Computed values

HfTiMoNi (P4mm, No. 99)
functional: r2SCAN meta-GGA
lowest zone-centre optic mode frequency (negative when imaginary): 90.82 cm-1

La2CuAsS5 (Ima2, No. 46)
functional: r2SCAN meta-GGA
volume per atom: 21.2 A^3/atom